Computed values

Formula  Case  Functional  Average Bader charge per Mg atom [e]  Average Bader charge per Hf atom [e]  Average Bader charge per Zr atom [e]  Average Bader charge per O atom [e]
polar orthorhombic (Pca21) Hf0.5Zr0.5O2 with Mg on 3.12% of the cation sites and compensating vacancies on 1.56% of the O sites  (001) film, -2% epitaxial strain, one Zr16Hf15MgO63 SQS supercell  r2SCAN+rVV10  1.77  2.72  2.68  -1.36